{"formula": "amorphous SiO2 with 4.1 OH per 100 Å² of surface", "case": "reaction [C2H3O2]* + Zr(NMe2)4 → NMe2* + [C2H3O2]Zr(NMe2)3 (Zr(NMe2)4 = tetrakis(dimethylamido)zirconium) at a full inhibitor layer of acetic acid (bound by AcOH + OH* → C2H3O2* + H2O; 3.4 per nm²), less one molecule per cell,, 1.45 nm² periodic slab, gas held at 10 Pa", "xc": "transition-state theory on ωB97M-V//r2SCAN+rVV10", "remark": "not checked against measurements; an unconfirmed saddle; one patch of a glass that a learned potential made; the slab has a lower form; with estimated vibrations", "log10 of the rate constant of the reaction from the adsorbed state in s⁻¹ (250 °C)": 11.4}